Within ωB97M-V//r²SCAN+rVV10, the etch step *Sr + *OH + HBr(g) → *Sr-Br + H2O(g) (HBr turning OH into H2O, with its Br going to Sr; once the site has reacted with 1 HBr) on bare tetragonal SrTiO3(001), SrO-ended (1.21 nm² cell) (remark: not checked against measurements) is found to have an energy of the separated products relative to the separated reactants of -1.10 eV.

the gas-phase dissociative ionization e⁻ + Ga(EtCp) → Ga + EtCp⁺ + 2 e⁻ was studied in B2GP-PLYP-D3(BJ)//ωB97X-D3(BJ) (remark: not checked against measurements; a ground state's spin is unsure), where its Eth (thermochemical, 0 K) equals 11.47 eV.

HMe-amd adsorbed on Ni/Si-terminated NiSi(111) (HMe-amd: N,N'-dimethylacetamidine) was studied in rev-vdW-DF2, where its ΔZPE_ads equals 0.07 eV, its Bader net charge Q_ads equals -1.35 e, its work-function difference between the surface with and without the adsorbate, one adsorbate per 1.16 nm² equals -1.17 eV and its upper end of the adsorbate's harmonic vibrational spectrum equals 3232 cm^-1.

the Σ13 CSL boundary in fcc Rh (symmetric tilt, (431) plane, [-111] axis) was studied in r2SCAN (remark: this method missed its lab check), where its GB energy equals 1.578 J/m2 and its ΔV/A equals 0.29 angstrom.

LiC6 (P6/mmm) (r2SCAN structure) was studied in r2SCAN, where its mean Fermi velocity vF equals 8.96 ×10⁵ m/s.

An O atom (bonded to 2 In and 1 Ga at 1.85 to 2.22 Å) in amorphous oxide with a metal composition of In:Ga:Zn = 1:1:2 (sample 6, generated by quenching, no defect introduced) was studied in r²SCAN with semicore states (remark: such values missed their lab check; a learned potential made the glass), where its ¹⁷O C_Q equals 5.83 MHz.

Within ωB97M-V//ωB97X-D3(BJ), gaseous GeH2(NMe2)2 (name: bis(dimethylamino)germane) is found to have a cation relaxation energy (E_relaxed − E_neutral geometry) of -0.65 eV.

An In atom (neighbours O at 2.06, 2.07, 2.10, 2.13 and 2.24 Å; nearest metal Zn at 3.20 Å; 5.04 Å from the defect) at an O vacancy (charge +1; the missing O was bonded to 2 Ga and 1 Zn; nearest metals Ga at 1.7 Å, Zn at 2.6 Å, Zn at 3.1 Å, Ga at 3.2 Å and Zn at 3.5 Å) in amorphous oxide with a metal composition of In:Ga:Zn = 1:3:6 was studied in HSE06 on r²SCAN geometries (remark: not checked against measurements; a learned potential made the glass; this method's Ga and In couplings were 30 to 70% too small in two measured radicals; the isotropic part lacks core polarization; this form is never the stable one in HSE06), where its isotropic hyperfine constant A_iso of ¹¹⁵In equals 241 MHz, its principal hyperfine parameter Aii of ¹¹⁵In (smallest in magnitude) equals 236 MHz, its principal value of A(¹¹⁵In) with the second-largest magnitude equals 236 MHz and its ¹¹⁵In HFCC (largest-magnitude principal component) equals 251 MHz.

Within transition-state theory on optB88-vdW//r²SCAN+rVV10, the reaction AlMe2(OiPr) → C5H12AlO* + H* (by C-H scission; AlMe2(OiPr) = isopropoxodimethylaluminium) at a full inhibitor layer of butanethiol (bound by BuSH → C4H9S* + ½ H2; 6.1 per nm²), less one molecule per cell, on pristine Cu(111) (A = 1.48 nm², P = 10 Pa) (remark: not checked against measurements; an unconfirmed saddle; assumes that the H is carried off; the inhibitors move aside, over an unknown barrier; with estimated vibrations) is found to have a log₁₀ of the net reaction rate per surface site (s⁻¹) at 150 °C, side reactions ignored of -7.5, a log₁₀ of the net reaction rate per surface site (s⁻¹) at 250 °C, side reactions ignored of -6.4 and a log₁₀ of the net reaction rate per surface site (s⁻¹) at 350 °C, side reactions ignored of -5.6.

Within LAK on r²SCAN geometries, hexagonal SiC (4H, P6₃mc) with 1.3×10²¹ N atoms/cm³ occupying 2.78% of the C positions (charge-neutral periodic doping, hexagonal site bonded to 4 silicon atoms, cell fixed to the undoped r2SCAN lattice, dopant site symmetry 3m, no spin-orbit interaction) (remark: not checked against measurements; another form is close in energy, and other methods may prefer it) is found to have a Fermi level position with respect to the conduction band edge (EF − Ec) of 0.313 eV.

The reaction O-SiMe2(NMe2)* + H → O-SiMe(NMe2)* + CH4 (ligand's removal by a hydrogen atom; following O-H* + SiMe2(NMe2)2 → O-SiMe2(NMe2)* + HNMe2; the grafted Si is bonded to one O of the surface) on α-cristobalite SiO2(101) surface with a single-silanol density of 4.9 nm⁻² (1.63 nm² slab cell) was studied in HSE06-D3(BJ)//r²SCAN+rVV10 (remark: not checked against measurements), where its reactant adsorption energy (negative if bound) equals -0.02 eV, its reaction energy with both reactants and products at infinite separation equals -0.57 eV, its reaction energy from separated reactants to adsorbed products, before desorption equals -0.77 eV and its ΔE_des of the gaseous product equals 0.20 eV.

the gas-phase dissociation Mo(PhEt)(CO)3 → Mo(PhEt)(CO)2 + CO (PhEt: ethylbenzene) was studied in PBE0-D3(BJ)//ωB97X-D3(BJ) (remark: not checked against measurements), where its BDE at 0 K equals 2.39 eV.

Within ωB97M-V/C-PCM//B3LYP-D4, the aqueous cleavage of the Si-N bond of SiF3-NHSiH3 (a cluster model of silicon nitride) by water (helped by acetic acid) (plus 3 explicit H2O, etchant conc. 1 M, proceeding associatively) (remark: this method missed its lab check; the change with temperature is unreliable; ωB97M-V's Si-N barriers are far below those from measured etch rates) is found to have a log10 k (Eyring, per bond, k in s⁻¹, 80 °C, 1 M etchant) of 5.3.

Zr-site Mg (Mg_{Zr}) in monoclinic ZrO2 was studied in DD-RSH-CAM (remark: this charge state isn't settled), where its distance between Mg and its nearest neighbor O in the +2 charge state equals 1.99 angstrom, its off-center distance of the Mg dopant, charge state +2 equals 0.39 angstrom, its distance between Mg and its nearest neighbor O in the +1 charge state equals 2.00 angstrom, its off-center distance of the Mg dopant, charge state +1 equals 0.48 angstrom, its distance between Mg and its nearest neighbor O in the 0 charge state equals 2.06 angstrom and its off-center distance of the Mg dopant, charge state 0 equals 0.26 angstrom.

Within ωB97M-V//ωB97X-D3(BJ), the gas-phase dissociation Sn(iPr)(NMe2)3 → Sn(iPr)(NMe2)2 + NMe2 (remark: not checked against measurements) is found to have a BDE at 0 K of 2.53 eV.

Within B2GP-PLYP-D3(BJ)//ωB97X-D3(BJ), the gas-phase ion-pair formation e⁻ + Ni(OH)(Me-amd) → Ni(Me-amd)⁺ + OH⁻ + e⁻ (Me-amd: N,N'-dimethylacetamidinato) (remark: not checked against measurements) is found to have an Eth (thermochemical, 0 K) of 8.16 eV.

polar orthorhombic (Pca21) HfO2 with Sc on 3.12% of the cation sites and H on 1.56% of the anion sites (no applied stress, one SQS realization with cell contents Hf31ScO63H) was studied in HSE06 (remark: not checked against measurements), where its VRH bulk modulus equals 219 GPa and its Hill-averaged shear modulus equals 117 GPa.

The reaction Si-H* + SiH3(NSi2H6) → Si-SiH3* + disilazane on Si(100)-(2×1):H with one H per dimer atom (lateral cell area: 1.18 nm²) was studied in rev-vdW-DF2//r²SCAN+rVV10 (remark: not checked against measurements), where its ΔE, separated reactants → adsorbed products equals -0.09 eV, its reaction energy to the fully separated products, referenced to the separated reactants equals 0.18 eV and its gaseous product desorption energy equals 0.27 eV.

the reaction [HfF2(OH)2(H2O)2](aq) ⇌ [HfF2(OH)3(H2O)]⁻(aq) + H⁺(aq) was studied in r²SCAN-D4/SMD//B3LYP-D4 with no outer waters and a literature proton hydration energy (remark: the same calculation in ωB97M-V/SMD missed its lab check; the method's mean absolute error on like measurements is 4.0 log units), where its pKa (25 °C) equals 8.0.

the splitting of the silicon model compound Si(OH)F2-SiH3 at the Si-Si bond by the HF2⁻ anion in water (plus 3 explicit H2O, etchant conc. 1 M, proceeding associatively) was studied in ωB97M-V/SMD//B3LYP-D4 (remark: this method missed its lab check), where its electronic energy of the reactant complex relative to the isolated reactants equals -37.2 kJ/mol, its electronic energy of the first transition state (Si–F bond formation with hydrogen transfer) with respect to the isolated reactants equals -38.4 kJ/mol, its electronic energy of intermediate 1 (adduct) referenced to the infinitely separated reactants equals -72.8 kJ/mol, its electronic energy of the second transition state relative to the separated reactants (Si-F forms and 3 H transfers) equals -25.1 kJ/mol, its electronic energy ΔE of intermediate 2 (adduct) referenced to the free reactants equals -88.2 kJ/mol and its electronic energy of the third transition state relative to the separated reactants (Si-Si breaks) equals -20.1 kJ/mol.

Within HSE06, SrNi2Ge (P63/mmc) (DFT-r2SCAN optimised crystal structure) is found to have a mean Fermi velocity vF of 8.00 ×10⁵ m/s.

Within HISS, interstitial H (H_{i}) in β-Si3N4 (P63/m) (total spin moment of 1 μB in the 0 charge state and 0 μB in the -1 charge state, with a metastable structure in the -1 charge state) (remark: one charge is never the lowest (negative U); this method missed its lab check) is found to have a trap level Et − Ev (0/−) of 3.42 eV and a trap depth Ec − Et (0/−) of 3.21 eV.

Within binary-encounter-Bethe (BEB) theory on Hartree-Fock orbitals with an ωB97M-V threshold, gaseous TeO2Br (name: bromodioxotellurium) (remark: not checked against measurements; its ionization threshold is unsure) is found to have a total electron ionization (EI) cross-section maximum of 9.73 Å² and an electron energy E_max at peak ionization cross section of 78 eV.

Within CCSD(T)//PBE0-D3(BJ), the gas-phase reaction SiCl3(OH) → SiCl3 + OH (remark: not checked against measurements) is found to have a bond dissociation enthalpy (BDE) at 298 K of 541.7 kJ/mol.

Within PBE0-D3(BJ)//ωB97X-D3(BJ), the gas-phase ion-pair dissociation e⁻ + AuF3 → AuF2⁺ + F⁻ + e⁻ (remark: not checked against measurements) is found to have an Eth (thermochemical, 0 K) of 10.38 eV.

One triplet O2 molecule in organosilicate glass (SiCOH) with CH2 as a quarter of its bridges (modelled as Si32C16O48H32) (at one cell's bottleneck, in a ring of 8 Si, 2 C and 6 O atoms, centred 1.67 Å from the nearest atom of the undisturbed glass, closest contact O to H 2.32 Å) was studied in r²SCAN+rVV10 (remark: the glass is a bond-switching model; the search can miss sites where the gas takes an electron or reacts), where its site-to-site jump distance across the barrier equals 7.6 angstrom, its maximum host-atom displacement between the endpoints of the migration step equals 0.1 angstrom, its ΔE‡ for that one hop from the shallower to the deeper site (coarser settings) equals 0.54 eV and its energy barrier for that single jump from its lower-energy side at coarser settings equals 0.67 eV.

Within RPBE//rev-vdW-DF2, SiCl* on Pt(111) (simulation cell of 1.29 nm² in the surface plane) (remark: the surface itself rearranges; at best metastable in rev-vdW-DF2) is found to have an average formation energy per adsorbate at a coverage of 8.6 nm⁻², relative to gas-phase SiH4, HCl and H2 of -1.82 eV and an average formation energy per adsorbate at a coverage of 9.3 nm⁻², relative to gas-phase SiH4, HCl and H2 of -1.64 eV.

Within transition-state theory on optB88-vdW//r²SCAN+rVV10 (no better than guessing on published processes), the initial uptake of bis(ethylbenzene)molybdenum after the inhibitor butanal (100 Pa; a layer with a one-molecule gap in each cell wherever it stays) on bare molybdenum(110) versus amorphous SiO2, OH coverage 4.1 nm⁻² (p_precursor = 10 Pa) (remark: r2SCAN+rVV10 missed its lab check on sticking probabilities; first steps on ideal surfaces, not a film's selectivity; one patch of a glass that a learned potential made; the limits are for a further step that takes 1 s or no time; the slab has a lower form; this approach missed its lab check on selectivity; uptake on Mo(110) may be too high; uptake on SiO2 is rough) is found to have a lower bound on log10(r_uptake on Mo(110) / r_uptake on SiO2) at 150 °C of -16.4, a lower bound on log10(r_uptake on Mo(110) / r_uptake on SiO2) at 250 °C of -12.4, a lower bound on log10(r_uptake on Mo(110) / r_uptake on SiO2) at 350 °C of -10.5, an upper limit of log10 of the uptake rate on Mo(110) over that on SiO2 at 150 °C of -13.2, an upper limit of log10 of the uptake rate on Mo(110) over that on SiO2 at 250 °C of -8.1 and an upper limit of log10 of the uptake rate on Mo(110) over that on SiO2 at 350 °C of -4.6.

Within transition-state theory on rev-vdW-DF2 on r²SCAN+rVV10 geometries, one Ne atom in sp²-hybridized amorphous BN (remark: not checked against measurements; the glass is a bond-switching model; uncertain by an order of magnitude or more; a real film may be far more permeable) is found to have a decadic logarithm of the gas permeability coefficient in mol/(m s Pa), low-concentration limit, 25 °C, median of 5 model cells of -40.2, a decadic logarithm of the gas permeability coefficient in mol/(m s Pa), low-concentration limit, 200 °C, median of 5 model cells of -30.5 and a decadic logarithm of the gas permeability coefficient in mol/(m s Pa), low-concentration limit, 400 °C, median of 5 model cells of -25.6.

An In atom (bonded to 5 O; to 6 O without the defect; 3.93 Å from the defect) at an O vacancy holding two H (charge 0; as two H on metals; the missing O was bonded to 4 In; nearest metals In at 2.1 Å, In at 2.2 Å, In at 2.7 Å, In at 3.0 Å and In at 3.5 Å) in amorphous In-Zn oxide (In:Zn = 2:1) was studied in r2SCAN (remark: such values missed their lab check, which had only other elements; a learned potential made the glass; the structure isn't a minimum in HSE06), where its quadrupole coupling constant C_Q of ¹¹⁵In equals 191 MHz and its asymmetry ηQ of the quadrupole coupling tensor equals 0.78.

Within scalar-relativistic LDA, an isolated system of one neutral gallium atom and one neutral palladium atom (head-on impact, CM-frame energies, lowest electronic state obtained) (remark: not checked against measurements) is found to have a distance of closest approach at 1000 eV of 0.620 angstrom and a distance of closest approach at 3000 eV of 0.4492 angstrom.

A defect pair of Al-site Mg and interstitial H (Mg_{Al}–H_{i}) in corundum (Al2O3) (charge +2, spin 1, about C1 symmetry, nucleus: O with 3 Al at 1.88 to 2.00 Å, 2.72 Å from the atom with the most spin) was studied in DD-PBE0 on HSE06 geometries, where its ¹⁷O A_iso equals -29.4 MHz, its oxygen-17 anisotropic hyperfine constant b, defined by A∥ = a + 2b equals -62.9 MHz, its nuclear quadrupole coupling constant of ¹⁷O equals -13.2 MHz and its local spin population from Voronoi analysis equals 0.813 electrons.